First-principles data

Crystal, Symmetry, System, Functional, Result
orthorhombic cesium lead tribromide, -, uniaxial strain ∥ [010]: -0.8%, DFT (r2SCAN), first-shell Br bond distance (max.) 3.239 Å; mean transverse normal strain 0.298 %
C₇H₅Br₂NO₂, "P1̄, #2", uniaxial strain ∥ [010]: -1%, r2SCAN+D3(BJ), first-shell Br bond distance (max.) 1.897 Å; mean transverse normal strain 0.261 %
C₈H₆BrN₃O₂, "P1̄, #2", "(001) biaxial strain, ε = +2.4%", r2SCAN+D3(BJ), first-shell Br bond distance (max.) 1.895 Å; strain perpendicular to the (001) plane -1.784 %